{"formula": "Mn(CO3)2", "sg": "P21/c", "xc": "r2SCAN+U shifted to the HSE06 gap", "refractive index at long wavelengths": 2.17, "electronic permittivity": 4.71, "refractive index at 589 nm": 2.35, "birefringence at long wavelengths": 0.355, "birefringence at 589 nm": 0.414, "Abbe number": 6.9}